B3LYP-D4/C-PCM with no outer waters predicts that aqueous [GeOF(OH)]²⁻ (trigonal pyramidal, singlet) has a maximum harmonic frequency ω_max of 3780 1/cm.

B3LYP-D4/C-PCM with no outer waters predicts that the aqueous species VO(C6H5O7)(H2O)2⁻ (distorted octahedral, doublet, ligand bound by 1 alcohol O and 2 carboxyl O, protonated at carboxyl O; ligand, in any protonation state: citrate) has a maximum harmonic frequency ω_max of 3813 1/cm.

B3LYP-D4/C-PCM with no outer waters predicts that [Sb(H3SiO4)(OH)2](aq) (trigonal pyramidal, singlet, ligand bound by 1 O, protonated at O ×3; ligand, in any protonation state: silicate) has a maximum harmonic frequency ω_max of 3813 1/cm.

B3LYP-D4/C-PCM with no outer waters predicts that aqueous [Sn(SO4)(OH)(H2O)2]⁻ (distorted seesaw, singlet, ligand bound by 1 sulfuryl O; ligand, in any protonation state: sulfate) has a maximum harmonic frequency ω_max of 3800 1/cm.